First-principles data

ωB97M-V/SMD//B3LYP-D4 gives the Ge(SiH<sub>3</sub>)(OH)<sub>2</sub>-H + H<sub>2</sub>O<sub>2</sub> reaction (aqueous Ge-H oxidation, cluster model of SiGe) (3 further explicit waters, etchant at 1 mol/L, one-step oxidation) (remark: this method missed its lab check; B3LYP-D4 and ωB97M-V disagree, so the saddle may be misplaced; probably too high, as this functional overestimates saddles with a long O-O bond; ωB97M-V's barriers for Ge and SiGe are far above those from measured etch rates) a gas-phase electronic part of the Gibbs energy barrier at 25 °C of 50.0 kJ/mol, a continuum solvation part of the Gibbs energy barrier at 25 °C of 62.6 kJ/mol, a zero-point part of the Gibbs energy barrier at 25 °C of -3.1 kJ/mol, a thermal enthalpy part of the Gibbs energy barrier at 25 °C of -1.0 kJ/mol and an entropic (-TΔS) part of the Gibbs energy barrier at 25 °C of 53.7 kJ/mol.
ωB97M-V/SMD//B3LYP-D4 predicts that the aqueous oxidation of the Si-H bond of Si(SiH3)3-H (a cluster model of silicon) by H2O2 with HF (3 further explicit waters, etchant at 1 mol/L, its parts already together, one-step oxidation) (remark: this method missed its lab check; B3LYP-D4 and ωB97M-V disagree, so the saddle may be misplaced; probably too high, as this functional overestimates saddles with a long O-O bond) has a gas-phase electronic part of the Gibbs energy barrier at 25 °C of 129.4 kJ/mol, a continuum solvation part of the Gibbs energy barrier at 25 °C of -5.1 kJ/mol, a zero-point part of the Gibbs energy barrier at 25 °C of -10.4 kJ/mol, a thermal enthalpy part of the Gibbs energy barrier at 25 °C of 2.3 kJ/mol and an entropic (-TΔS) part of the Gibbs energy barrier at 25 °C of 47.2 kJ/mol.
ωB97M-V/SMD//B3LYP-D4 predicts that the aqueous oxidation of the Si-Ge bond of Si(OSiH3)2(GeH3)-GeH3 (a cluster model of SiGe under its native oxide) by peracetic acid (3 further explicit waters, etchant at 1 mol/L, multistep oxidation) (remark: this method missed its lab check; ωB97M-V's barriers for Ge and SiGe are far above those from measured etch rates) has a gas-phase electronic part of the Gibbs energy barrier at 25 °C of 41.3 kJ/mol, a continuum solvation part of the Gibbs energy barrier at 25 °C of -27.0 kJ/mol, a zero-point part of the Gibbs energy barrier at 25 °C of 1.7 kJ/mol, a thermal enthalpy part of the Gibbs energy barrier at 25 °C of -3.5 kJ/mol and an entropic (-TΔS) part of the Gibbs energy barrier at 25 °C of 66.9 kJ/mol.
ωB97M-V/SMD//B3LYP-D4 predicts that Si-O scission by HF with HCl (aqueous, SiO<sub>2</sub> modeled as the cluster Si(OSiH<sub>3</sub>)<sub>2</sub>F-OSiH<sub>3</sub>) (3 further explicit waters, etchant at 1 mol/L, its parts already together, associative path) (remark: this method missed its lab check) has a gas-phase electronic part of the Gibbs energy barrier at 25 °C of -36.0 kJ/mol, a continuum solvation part of the Gibbs energy barrier at 25 °C of 16.1 kJ/mol, a zero-point part of the Gibbs energy barrier at 25 °C of 16.6 kJ/mol, a thermal enthalpy part of the Gibbs energy barrier at 25 °C of -3.0 kJ/mol and an entropic (-TΔS) part of the Gibbs energy barrier at 25 °C of 66.3 kJ/mol.
ωB97M-V/SMD//B3LYP-D4 gives the aqueous cleavage of the Si-N bond of Si(OH)3-N(SiH3)2 (a cluster model of silicon nitride) by water (helped by H3PO4) (3 further explicit waters, etchant at 1 mol/L, associative path) (remark: this method missed its lab check; ωB97M-V's Si-N barriers are far below those from measured etch rates) a gas-phase electronic part of the Gibbs energy barrier at 25 °C of -16.0 kJ/mol, a continuum solvation part of the Gibbs energy barrier at 25 °C of 20.2 kJ/mol, a zero-point part of the Gibbs energy barrier at 25 °C of 12.5 kJ/mol, a thermal enthalpy part of the Gibbs energy barrier at 25 °C of -3.4 kJ/mol and an entropic (-TΔS) part of the Gibbs energy barrier at 25 °C of 63.4 kJ/mol.
ωB97M-V/SMD//B3LYP-D4 gives Si-N bond scission by aqueous H<sub>3</sub>PO<sub>4</sub> in Si(NH<sub>2</sub>)<sub>2</sub>F-NHSiH<sub>3</sub> (a model cluster for Si3N4) (6 further explicit waters, etchant at 1 mol/L, associative path) (remark: this method missed its lab check; probably overstates the barrier, as another protonated group would leave first; ωB97M-V's Si-N barriers are far below those from measured etch rates) a gas-phase electronic part of the Gibbs energy barrier at 25 °C of 121.5 kJ/mol, a continuum solvation part of the Gibbs energy barrier at 25 °C of -81.9 kJ/mol, a zero-point part of the Gibbs energy barrier at 25 °C of -6.4 kJ/mol, a thermal enthalpy part of the Gibbs energy barrier at 25 °C of 1.4 kJ/mol and an entropic (-TΔS) part of the Gibbs energy barrier at 25 °C of -2.9 kJ/mol.
ωB97M-V/SMD//B3LYP-D4 predicts that Ge–O scission in SiGe oxide by F⁻(aq) (cluster model: GeF<sub>3</sub>-OSiH<sub>3</sub>) (3 further explicit waters, etchant at 1 mol/L, associative path) (remark: this method missed its lab check) has a gas-phase electronic part of the Gibbs energy barrier at 25 °C of -21.1 kJ/mol, a continuum solvation part of the Gibbs energy barrier at 25 °C of 65.6 kJ/mol, a zero-point part of the Gibbs energy barrier at 25 °C of -2.2 kJ/mol, a thermal enthalpy part of the Gibbs energy barrier at 25 °C of -0.3 kJ/mol and an entropic (-TΔS) part of the Gibbs energy barrier at 25 °C of -0.7 kJ/mol.
ωB97M-V/SMD//B3LYP-D4 gives the splitting of the Si–Si linkage in Si(SiH<sub>3</sub>)F<sub>2</sub>-SiH<sub>3</sub> (a molecular model of silicon) by the combined action of HF and H<sub>3</sub>O⁺ in water (3 further explicit waters, etchant at 1 mol/L, its parts already together, associative path) (remark: this method missed its lab check) a gas-phase electronic part of the Gibbs energy barrier at 25 °C of 230.6 kJ/mol, a continuum solvation part of the Gibbs energy barrier at 25 °C of -192.6 kJ/mol, a zero-point part of the Gibbs energy barrier at 25 °C of 15.6 kJ/mol, a thermal enthalpy part of the Gibbs energy barrier at 25 °C of 0.5 kJ/mol and an entropic (-TΔS) part of the Gibbs energy barrier at 25 °C of 53.1 kJ/mol.